monoclinic LiYO2(10-1) surface
functional: r²SCAN
VBM depth below vacuum: 5.25 eV

monoclinic GeP(20-1) surface (space group C2/m)
functional: r2SCAN+D4
VBM depth below vacuum: 5.39 eV

zirconium titanium oxide (Zr2TiO6) (space group Pbcn), (110) surface plane
functional: r²SCAN
VBM depth below vacuum: 6.76 eV

rubidium sodium oxide (RbNaO) (space group P4/nmm), (001) surface plane
functional: r²SCAN
VBM depth below vacuum: 1.62 eV

YNiO3 (space group Pnma), (11-2) surface
functional: r²SCAN
VBM depth below vacuum: 5.98 eV

NiFe2O4 (space group P4122), (110) surface
functional: r2SCAN+U+rVV10
VBM depth below vacuum: 5.54 eV

Cs5P2I(001) surface (space group I4/mcm)
functional: r2SCAN+rVV10
VBM depth below vacuum: 1.89 eV

KLaSiS4 (space group P21), (001) surface
functional: r²SCAN
VBM depth below vacuum: 4.65 eV

yttrium iron chromium oxide (Y2FeCrO6) (space group P2_1/c), (21-1) surface plane
functional: r²SCAN
VBM depth below vacuum: 5.27 eV

MgZn2Te3 (space group Imm2), (010) surface
functional: r²SCAN
VBM depth below vacuum: 5.77 eV

TiOF (space group P42/m), (100) surface
functional: r²SCAN
VBM depth below vacuum: 4.22 eV

chalcopyrite LiInSe2(110) surface
functional: r²SCAN
VBM depth below vacuum: 6.22 eV